Crystal	Symmetry	System	Method	Remark	Result
monoclinic MgHfRe₂Fe₂	Pm, no. 6	-	DFT-PBEsol	-	formation energy -0.10 eV per atom
ordered WTe₁.₅S₀.₅	-	freestanding sheet	DFT-PBE	doubtful: it includes the strain energy of another functional's geometry	energy of mixing from WTe2 and WS2 as such sheets 12.41 meV/atom
monoclinic Sn₂PbSiGe₄	Pm, no. 6	-	GFN1-xTB (tight binding)	-	bulk modulus 61 GPa
monoclinic BiSb₃Te₆	Pm, no. 6	freestanding sheet, 1-layer	MACE-MPA-0+D3(BJ) (machine-learned potential)	-	cleavage energy 0.50 J/m²